Simulation summary

gaseous MoCl3I (name: trichloroiodomolybdenum) was studied in ωB97M-V//ωB97X-D3(BJ) (remark: not checked against measurements; unsure, as CCSD(T) disagrees), where its ionisation energy (vertical) equals 8.79 eV.
gaseous CCl2I (name: dichloroiodomethyl radical) was studied in PBE0-D3(BJ)//ωB97X-D3(BJ) (remark: not checked against measurements), where its ionisation energy (vertical) equals 8.13 eV, its vertical first electron affinity equals 0.88 eV, its adiabatic electron affinity E_ea equals 2.01 eV and its negative-ion vertical detachment energy equals 3.02 eV.
gaseous SnMe3(OPh) (name: trimethyl(phenoxo)tin) was studied in ωB97M-V//ωB97X-D3(BJ) (remark: not checked against measurements), where its ionisation energy (vertical) equals 7.72 eV, its adiabatic ionization energy equals 7.29 eV, its adiabatic electron affinity E_ea equals 0.12 eV and its negative-ion vertical detachment energy equals 2.02 eV.
Within PBE0-D3(BJ)//ωB97X-D3(BJ), gaseous Co(MeCp)H (name: hydrido(methylcyclopentadienyl)cobalt) (remark: not checked against measurements) is found to have an ionisation energy (vertical) of 8.07 eV, an adiabatic ionization energy (rearranged cation) of 7.30 eV, a vertical first electron affinity of 0.72 eV, an adiabatic electron affinity E_ea of 0.91 eV and a negative-ion vertical detachment energy of 0.96 eV.
Within r²SCAN-D4//ωB97X-D3(BJ), gaseous ZrS (name: zirconium monosulfide) (remark: not checked against measurements; a ground state's spin is unsure; not a one-electron transition, so may not be a spectrum's first strong band) is found to have an ionisation energy (vertical) of 6.90 eV.
gaseous ReCl5 (name: rhenium pentachloride) was studied in r²SCAN-D4//ωB97X-D3(BJ) (remark: not checked against measurements), where its ionisation energy (vertical) equals 9.04 eV, its adiabatic ionization energy equals 9.17 eV, its vertical first electron affinity equals 3.07 eV, its adiabatic electron affinity E_ea equals 3.61 eV and its negative-ion vertical detachment energy equals 4.06 eV.
Within r²SCAN-D4//ωB97X-D3(BJ), gaseous Mo(SiH3)F5 (name: pentafluoro(silyl)molybdenum) (remark: not checked against measurements) is found to have an ionisation energy (vertical) of 10.25 eV, an adiabatic ionization energy (rearranged cation) of 7.00 eV, a vertical first electron affinity of 2.45 eV, an adiabatic electron affinity E_ea of 3.31 eV and a negative-ion vertical detachment energy of 3.86 eV.
gaseous W(NtBu)(NMe2)2 (name: (tert-butylimido)bis(dimethylamido)tungsten) was studied in PBE0-D3(BJ)//ωB97X-D3(BJ) (remark: not checked against measurements), where its ionisation energy (vertical) equals 5.54 eV, its adiabatic ionization energy equals 5.52 eV, its adiabatic electron affinity E_ea equals 0.25 eV and its negative-ion vertical detachment energy equals 0.65 eV.